First-principles data

compound  space group  system  functional  remark  result
Ba5Pt2O9  P321  N on O's site, site 3f at 0.15 0 0.5  HSE06  -  (0/-1) acceptor level above the valence band 1.68 eV; (0/-1) acceptor level below the conduction band 1.99 eV
Ca₄P₂Te  No. 122  (100) surface, terminated by a half layer of Te over 2 Ca  r²SCAN+rVV10  -  empty surface state depth below EC 0.21 eV; mean in-plane tensile surface stress 0.9 N/m
Bi₆IrO₁₂  No. 148  (10-11) surface, terminated by a half layer of BiO over a half layer of O, a half layer of O, a half layer of BiO and BiO, from the bulk band edges  r2SCAN  -  ionization potential (IP) 5.11 eV
NiAs-type scandium monotelluride  -  Mn as a dilute alloying solute  r²SCAN+rVV10  it replaces Sc  solution energy referenced to the solute chemical potential at saturation 1.21 eV; solute misfit volume -2.5 Å³ per solute atom; magnetic moment m of the solute 4.3 μB
molybdenite (molybdenum disulfide)  No. 194  F incorporated on the S sublattice  HSE06  -  FWHM at room temperature of the luminescence from electron capture by a centre of charge +1 0.33 eV
AgCrF₆  No. 2  -  r²SCAN+U+rVV10  -  μ0M 0.12 T
chalcopyrite ZnGeAs2  I-42d  interstitial H, in the growth that favours it most  r²SCAN with HSE06 band edges  -  formation energy (charge +1, Fermi level at VBM) 1.26 eV; formation energy (charge -1, Fermi level at VBM) 2.75 eV
MgMnGe  No. 129  (101) surface, terminated by Mg over Mn  r2SCAN  -  perpendicular relaxation of the outermost magnesium atoms away from the slab's central plane -0.45 Å